Computed values

Formula, System, Theory, Remark, Result
Na_1 on W(110), -, r2SCAN+rVV10, this method missed its lab check on metal adatoms, adatom binding energy relative to the free atom (negative = bound) -2.402 eV
"Si(100)-(2×1), with one H on each dimer atom", "etch step (*Si)2(*SiH)SiH + H2O2(g) → (*Si)(*SiH)SiH(OH) + *Si(OH) (H2O2 breaking the Si-Si back bond; biaxially strained by +2%), 1.23 nm² cell", r2SCAN+rVV10, "its k-points omit Γ, so the gap may be too wide", "highest occupied level of the slab relative to the vacuum level before reaction -5.44 eV; slab conduction band minimum (CBM) including surface states, relative to vacuum, before reaction -3.79 eV; highest occupied energy level of the slab relative to vacuum after the reaction step and removal of any gaseous product -5.21 eV; vacuum-referenced energy of the slab's lowest unoccupied state after reaction and desorption of any volatile product -3.41 eV"